{"formula": "w-aluminum nitride", "case": "Ge at the Al position complexed with a N vacancy (Ge(Al)–V(N)), charge -1, spin 1/2, about Cs symmetry, nucleus: N with 4 Al at 1.89 to 1.98 Å, 1.98 Å from the atom with the most spin, mean of 2 alike", "xc": "HSE06", "remark": "this charge is never the stable one", "p contribution to the site's PAW-sphere spin magnetisation [electrons]": 0.016}
{"formula": "alpha-aluminium oxide", "case": "Cd at the Al position (Cd(Al)), charge 0, spin 1/2, about C1 symmetry, nucleus: O with 3 Al at 1.83 to 1.97 Å and 1 Cd at 2.03 Å, 4.11 Å from the atom with the most spin", "xc": "HSE06", "p contribution to the site's PAW-sphere spin magnetisation [electrons]": 0.197}
{"formula": "monoclinic hafnium dioxide", "sg": "P21/c, No. 14", "case": "Lu at the Hf position complexed with an O vacancy (Lu(Hf)–V(O)), charge 0, spin 1/2, on the O site with 3 Hf at a mean 2.08 Å, about C1 symmetry, nucleus: O with 3 Hf at 2.04 to 2.17 Å, 3.73 Å from the atom with the most spin", "xc": "HSE06", "p contribution to the site's PAW-sphere spin magnetisation [electrons]": 0.006}
{"formula": "monoclinic zirconium oxide", "sg": "P21/c, No. 14", "case": "F at the O position complexed with La at the Zr position (F(O)–La(Zr)), charge +1, spin 1/2, on the O site with 3 Zr at a mean 2.09 Å, about C1 symmetry, nucleus: O with 2 Zr at 2.06 to 2.12 Å, 1 O at 2.10 Å and 1 La at 2.36 Å, with the most spin", "xc": "HSE06", "remark": "a lower, rearranged state exists", "p contribution to the site's PAW-sphere spin magnetisation [electrons]": 0.422}
{"formula": "ordered Hf0.5Zr0.5O2", "sg": "Pc, No. 7", "case": "Mg at the Hf position complexed with an O vacancy (Mg(Hf)–V(O)), polar orthorhombic phase, Hf and Zr in alternate (001) planes, charge +1, spin 1/2, on the O site with 2 Hf and 1 Zr at a mean 2.11 Å, about C1 symmetry, nucleus: O with 2 Hf at 2.15 to 2.22 Å and 2 Zr at 2.20 to 2.22 Å, 2.73 Å from the atom with the most spin", "xc": "HSE06", "remark": "this charge is never the stable one", "p contribution to the site's PAW-sphere spin magnetisation [electrons]": 0.018}